{"formula": "Sr2AsCl", "sg": "R-3m", "xc": "HSE06 hybrid DFT", "theoretical largest gap near EF [eV]": 2.026, "theoretical HOMO-LUMO energy gap ΔEHL [eV]": 2.026}
{"formula": "Zr6MoAg(100) surface", "sg": "C2/m", "case": "11.6 Å film", "xc": "BEEF-vdW", "near-Fermi-level density of states (DOS, window half-width ≈ 0.2 eV) [states/eV per atom]": 1.101}
{"formula": "ZrSi2O6(001) surface", "sg": "C2/c", "case": "10.2 Å film", "xc": "SCAN+rVV10", "EA [eV]": 2.6}
{"formula": "InSeO3F(001) surface", "sg": "P-1", "case": "19.6 Å film", "xc": "vdW-DF3-opt1", "remark": "doubtful: it includes the strain energy of another functional's geometry", "surface formation energy [J m-2]": 0.4}
{"formula": "SrRhBi", "sg": "P21/m", "case": "(100) surface, 10.9 Å film", "xc": "r2SCAN meta-GGA", "surface formation energy [J m-2]": 0.5}
{"formula": "Mn2GaGe(100) surface", "sg": "I4mm", "case": "8.1 Å film", "xc": "MACE-MPA-0 (machine-learned potential)", "surface formation energy [J m-2]": 1.5}
{"formula": "PdTe", "sg": "R3m", "case": "Bi(Te), 6.67% Bi", "xc": "r2SCAN meta-GGA", "a [Å]": 11.23, "length of lattice vector c [Å]": 3.773, "average distance from the dopant site to its 5 nearest neighbors [Å]": 2.781, "change in average atomic volume [%]": 0.303}
{"formula": "KH3Cu2P2O8F2", "sg": "C2/m", "case": "Va(O) (q = 0) (site 2 of 3), 36-atom cell, from the pure elements", "xc": "HSE06 hybrid DFT", "ΔEf [eV]": 4.2}
{"formula": "Ta4GaGeC2", "sg": "P-6m2", "case": "(11-20) surface, 6.3 Å film", "xc": "r2SCAN meta-GGA", "near-Fermi-level density of states (DOS, window half-width ≈ 0.2 eV) [states/eV per atom]": 0.461}
{"formula": "Co5Pd3(11-20) surface", "sg": "P3m1", "case": "6.5 Å film", "xc": "DFT (PBEsol)", "near-Fermi-level density of states (DOS, window half-width ≈ 0.2 eV) [states/eV per atom]": 1.140, "spin polarization P close to the Fermi level [%]": -71.64, "maximum local spin moment [μ_B]": 1.992}
{"formula": "TiBiSe2", "sg": "P-6m2", "case": "Va(Bi) (q = 0), 36-atom cell", "xc": "HSE06 hybrid DFT", "maximum local spin moment [μ_B]": 0.771}
{"formula": "BaRuV2O8(10-10) surface", "sg": "P-3m1", "case": "14.3 Å film", "xc": "HSE06 hybrid DFT", "theoretical band gap [eV]": 0.0}
{"formula": "Ag3PS4", "sg": "Pmn21", "case": "Ga(Ag) (site 1 of 2), 1 in 12", "xc": "r2SCAN meta-GGA", "substitutional energy [eV]": 0.4}
{"formula": "Ti3AuAl2(100) surface", "sg": "Cmmm", "case": "5.8 Å film", "xc": "HSE06 hybrid DFT", "vacuum work function [eV]": 4.0}
{"formula": "CsKS", "sg": "P4/nmm", "case": "neutral O interstitial, 24-atom cell, from the pure elements", "xc": "r2SCAN meta-GGA", "ΔEf [eV]": -1.4}
{"formula": "In4AlN2As3", "sg": "Cm", "case": "Si substituting for In (next to 4 As), 1 in 12", "xc": "r2SCAN+SOC", "near-Fermi-level density of states (DOS, window half-width ≈ 0.4 eV) [states/eV per atom]": 0.096}